initially unpassivated, dimerized silicon (100) in the buckled p(2×2) structure, after adsorbing 8.5 chlorine atoms per nm², removal of one surface atom as SiCl3(g), 1.18 nm² cell by HSE06//r2SCAN+rVV10 (remark: not checked against measurements; a rebuilt layer, which a real surface needn't reach; an upper bound) → energy cost of removal at the easiest site found, with any ligands abstracted from the surface 2.34 eV